First-principles data

gaseous Mo(NtBu)(OH)2, name: (tert-butylimido)dihydroxomolybdenum
functional: B2GP-PLYP-D3(BJ)//ωB97X-D3(BJ)
remark: a ground state's spin is unsure
electronic energy of the triplet relative to the singlet: 0.20 eV

gaseous TiF3(NH3)⁻, singlet, in loosely held pieces, anion of: amminetrifluorotitanium
functional: ωB97M-V//ωB97X-D3(BJ)
remark: a ground state's spin is unsure; spin-contaminated
electronic energy of the triplet relative to the singlet: 0.09 eV

gaseous ZrCl(NMe2)2⁻, singlet, anion of: chlorobis(dimethylamido)zirconium
functional: PBE0-D3(BJ)//ωB97X-D3(BJ)
electronic energy of the triplet relative to the singlet: 0.17 eV

gaseous IrCl4⁺, singlet, cation of: iridium tetrachloride
functional: r2SCAN-D4//ωB97X-D3(BJ)
electronic energy of the triplet relative to the singlet: 0.41 eV

gaseous MoCp2F2, name: bis(cyclopentadienyl)difluoromolybdenum
functional: PBE0-D3(BJ)//ωB97X-D3(BJ)
electronic energy of the triplet relative to the singlet: 0.42 eV

gaseous La(OH), name: hydroxolanthanum
functional: ωB97M-V//ωB97X-D3(BJ)
electronic energy of the triplet relative to the singlet: 0.36 eV

gaseous Ni(NH3), name: amminenickel
functional: ωB97M-V//ωB97X-D3(BJ)
remark: a ground state's spin is unsure; spin-contaminated
electronic energy of the triplet relative to the singlet: 0.13 eV

gaseous ZrCl2(NMe2)⁻, singlet, anion of: dichloro(dimethylamido)zirconium
functional: B2GP-PLYP-D3(BJ)//ωB97X-D3(BJ)
electronic energy of the triplet relative to the singlet: 0.33 eV

gaseous NClBr⁺, singlet, cation of: bromochloronitrogen
functional: PBE0-D3(BJ)//ωB97X-D3(BJ)
electronic energy of the triplet relative to the singlet: 0.26 eV

gaseous Ir(NH2)2⁻, singlet, anion of: diamidoiridium
functional: ωB97M-V//ωB97X-D3(BJ)
electronic energy of the triplet relative to the singlet: 0.22 eV

gaseous HfCpF2⁻, singlet, anion of: (cyclopentadienyl)difluorohafnium
functional: ωB97M-V//ωB97X-D3(BJ)
electronic energy of the triplet relative to the singlet: 0.63 eV

gaseous TaO(OH), name: hydroxooxotantalum
functional: PBE0-D3(BJ)//ωB97X-D3(BJ)
electronic energy of the triplet relative to the singlet: 0.24 eV

gaseous Hf(EtCp)⁺, singlet, cation of: (ethylcyclopentadienyl)hafnium
functional: ωB97M-V//ωB97X-D3(BJ)
remark: a ground state's spin is unsure; spin-contaminated
electronic energy of the triplet relative to the singlet: 0.13 eV

gaseous IrO2F2⁺, singlet, cation of: difluorodioxoiridium
functional: ωB97M-V//ωB97X-D3(BJ)
electronic energy of the triplet relative to the singlet: 0.45 eV

gaseous Mo(EtCp)(CO)(NO), name: carbonyl(ethylcyclopentadienyl)(nitrosyl)molybdenum
functional: B2GP-PLYP-D3(BJ)//ωB97X-D3(BJ)
electronic energy of the triplet relative to the singlet: 1.16 eV

gaseous Rh(MeCp)(CO), name: carbonyl(methylcyclopentadienyl)rhodium
functional: PBE0-D3(BJ)//ωB97X-D3(BJ)
remark: a ground state's spin is unsure
electronic energy of the triplet relative to the singlet: 0.06 eV